Simulation summary

MoP in P-6m2, hexagonal, interstitial Mn (Mn_i); RPBE on r²SCAN geometries; Mn site moment, m(Mn) 1.03 Bohr magnetons